Computed values

tetragonal (P42/nmc) HfO$_2$:Y with Y at a cation-site fraction of 6.25% and compensating V_O at an O-site fraction of 1.56%, film constrained in plane to the (111) net of the polar phase, biaxially strained by +3%, own lowest-energy orientation, alloy modeled by one Hf$_{30}$Y$_2$O$_{63}$ SQS by r²SCAN+rVV10 (remark: the tetragonal cell is distorted, and is tetragonal only on average) => cell volume per cation 34.11 Å^3, σ$_{in}$-plane, mean (+ tensile, − compressive) 4.4 GPa